First-principles data

formula  symmetry  system  experiment  functional  remark  result
YScInN3  I4mm  -  -  PBEsol  doubtful  mean clamped-ion dielectric constant 10.70; lattice thermal conductivity (κxx + κyy + κzz)/3 at room temperature 6.848 W/mK; lattice thermal conductivity perpendicular to the c axis at room temperature 8.199 W/mK; c-axis phonon thermal conductivity κph at room temperature 4.147 W/mK; mean κ_lat of the monoisotopic crystal at room temperature 6.851 W/mK; direction-averaged n(0) 3.271
Hg₃PbF₈  Pm3̄m, #221  -  -  PBEsol  -  mean clamped-ion dielectric constant 4.015; direction-averaged n(0) 2.004; ne − no 0.000
gallium monophosphide  -  -3% (111) biaxial strain  unstrained GaP (F-43m): electronic permittivity 9.075 (single crystal); unstrained GaP (sphalerite, F-43m): refractive index 3.37  PBE+D4  -  mean clamped-ion dielectric constant 10.13; direction-averaged n(0) 3.183
Li4I3Br  Pm-3m  -  -  LDA  -  mean clamped-ion dielectric constant 4.281; direction-averaged n(0) 2.069; ne − no 0.000